We ran r2SCAN molecular dynamics on the recoil ejection of SiBr from the surface of Br-modified H-Si(111) (originally one H on each top Si, 5.2 Br/nm² in place of H) (COM kick to SiBr along the outward normal, 3 Si-Si bonds to slab, group's Si at depth 2.23 Å from topmost atom, A<sub>cell</sub> = 1.15 nm², T = 0 K) (remark: this method missed its lab check on differences between elements' cohesive energies; a weaker kick already tears the group apart; the threshold for a recoil of one of its atoms alone could be quite different) and found that its threshold recoil energy (at which the Si leaves as Si) is 16.0 eV.